* RbTaO₃ in Cmcm: r²SCAN computed band gap 2.67 eV
* RaBa2Po3O9 in P-3m1: HSE density 8.18 g/cm^3, energy relative to the most stable decomposition products 25 meV atom⁻¹
* YBiPoSe₂ in P6₃mc: optB86b-vdW net spin moment 0.00 μB/atom
* Pb₂MnWO₆ in R3m: r2SCAN+U density 9.09 g/cm^3, energy relative to the most stable decomposition products 12 meV atom⁻¹